- AsNb2O10Ta (No. 6): DFT (PBE) shortest distance from O to its first shell of neighbours 1.711 Å, longest distance from O to its first shell of neighbours 1.931 Å
- O8Ti2VW (No. 12): DFT (PBE) shortest distance from O to its first shell of neighbours 1.940 Å, longest distance from O to its first shell of neighbours 2.041 Å
- K2Mn2O3 (No. 14): DFT (PBE) shortest distance from O to its first shell of neighbours 2.010 Å, longest distance from O to its first shell of neighbours 2.148 Å
- MoO5Pb2 (No. 12): DFT (PBEsol) shortest distance from O to its first shell of neighbours 1.766 Å, longest distance from O to its first shell of neighbours 2.304 Å
- clinoenstatite (MgSiO3) (P21/c): DFT (PBEsol) shortest distance from O to its first shell of neighbours 1.597 Å, longest distance from O to its first shell of neighbours 1.690 Å
- NbO7ScY2 (No. 8): DFT (PBE) shortest distance from O to its first shell of neighbours 1.826 Å, longest distance from O to its first shell of neighbours 2.320 Å
- HfO5W (No. 6): DFT (PBE) shortest distance from O to its first shell of neighbours 1.802 Å, longest distance from O to its first shell of neighbours 2.175 Å
- ordered Zr0.25Ti0.75O2 (No. 3): r2SCAN meta-GGA shortest distance from O to its first shell of neighbours 1.862 Å, longest distance from O to its first shell of neighbours 2.206 Å
- Al2Ga2GeO8 (No. 12): DFT (PBE) shortest distance from O to its first shell of neighbours 1.767 Å, longest distance from O to its first shell of neighbours 1.964 Å
- ordered Hf0.25Zr0.25Ti0.5O2 (No. 6): DFT (PBE) shortest distance from O to its first shell of neighbours 1.799 Å, longest distance from O to its first shell of neighbours 2.189 Å
- AlHO2, free-standing 2D crystal, uniaxially strained in-plane by +2.4%, normal to a shortest lattice vector, remaining dimensions unchanged: DFT (PBEsol) (remark: doubtful) shortest distance from O to its first shell of neighbours 0.974 Å
- ordered Zr0.5Ti0.5O2 (No. 12): DFT (PBEsol) shortest distance from O to its first shell of neighbours 1.753 Å, longest distance from O to its first shell of neighbours 2.201 Å